With HSE06-D3(BJ)//r²SCAN+rVV10, we obtain for the etch step (*O)2SiF2 + Cl2(g) → (*O)SiClF2 + *OCl (Cl2 breaking the Si-O back bond; once the site has reacted with 1 HF) on amorphous SiO2 with a surface OH density of 4.1 nm⁻² (at the Si atom initially bonded to two F (1.57, 1.58 Å) and two O (1.60, 1.61 Å), 1.60 Å bond cleaved, 1.45 nm² surface cell) (remark: one patch of a glass that a learned potential made; one site of one small amorphous model; the surface is metastable, as it has a lower form) a theoretical Eg of the thin slab before reaction, surface states included of 7.42 eV, an E_HOMO (slab, before reaction, vs. vacuum) of -8.96 eV, a vacuum-aligned LUMO level of the starting slab of -1.54 eV and a theoretical post-reaction thin-slab bandgap (products adsorbed, surface states included) of 5.58 eV.

Calculations on the etch step (*Si)2(*SiCl)SiCl + Cl2(g) → (*Si)2SiCl2 + *SiCl2 (Cl2 breaking the Si-Si dimer bond; biaxially strained by +2%) on Si(100)(2×1) with two Cl atoms per dimer (one on each Si) (1.23 nm² surface cell) with HSE06-D3(BJ)//r²SCAN+rVV10 (remark: a state is metallic, and so sensitive to the k-mesh; its electronic state is in doubt; its k-points omit Γ, so the gap may be too wide) yield a theoretical band gap of the thin slab at the transition state, including surface states of 0.39 eV.